Computed values

r2SCAN+rVV10 predicts that the (101̄7) surface plane of hexagonal ordered GaSe₀.₅S₀.₅ (P6₃mc) (remark: perhaps lowered by a distortion) has a surface energy σ of 0.8 J/m². r2SCAN+rVV10 gives tetragonal ZnAl₂GeSb₄ (I4̄2m) (temperature: 300) a lattice thermal conductivity along the most conductive direction at 300 K (BTE, r2SCAN) of 26.70 W/(m·K), an isotopically pure average lattice thermal conductivity at 300 K (r2SCAN, BTE) of 27.05 W/(m·K), a Γ_4ph/Γ_total of heat-carrying phonons at 300 K (r2SCAN, BTE) of 15.1 %, a r2SCAN BTE mean free path Λ50 at 50% thermal conductivity accumulation at 300 K of 799.4 nm, a lattice contribution to the thermal conductivity along a at 300 K (Boltzmann transport, r2SCAN functional) of 26.70 W/(m·K) and a lattice thermal conductivity along the b axis at 300 K (BTE, r2SCAN) of 26.70 W/(m·K).